Calculated properties

We ran PBEsol on Ti4NiBi2 (#140) and found that its formation energy from the elements is -0.3 eV per atom.